DFT results

According to DFT-r2SCAN, a sheet of InAl2P3 in P3m1 (1 layer) (remark: doubtful) has a D(E) averaged from about 0.2 eV below to about 0.2 eV above EF of 0.337 states/eV per atom.